DFT results

O5Sc2Zr (Cmcm); r2SCAN, from the elastic constants; longitudinal sound speed of a polycrystal 7.97 km/s; shear sound speed of a polycrystal 4.06 km/s; Debye temperature from the elastic constants 565 K